Calculated properties

When cubic CuNiSb (F-43m) is calculated with r²SCAN, the cell volume per atom is 16.1 Å^3/atom.
We ran revPBE0 on tetragonal Rb2TeCl2Br4 (I4/m) and found that its cell volume per atom is 38.4 Å^3/atom.
When rhombohedral Ga7P3As2Sb2 (R3m) is calculated with PET-OMat-S (machine-learned potential), the cell volume per atom is 24.2 Å^3/atom.
We ran r²SCAN on monoclinic NaIn2GaI4 (P2/m) and found that its cell volume per atom is 38.6 Å^3/atom.
When tetragonal Ga2GeTe (I-42d) is calculated with r²SCAN, the cell volume per atom is 26.5 Å^3/atom.
When Ga2AlP2As (P-3m1) is calculated with optB86b-vdW, the cell volume per atom is 17.5 Å^3/atom.
When monoclinic Ba3SrAu2O4Br2 (Cm) is calculated with SevenNet-l3i5 (machine-learned potential), the cell volume per atom is 26.9 Å^3/atom.
When orthorhombic Al2In2BiAsSb2 (Fmm2) is calculated with HSE06, the cell volume per atom is 30.9 Å^3/atom.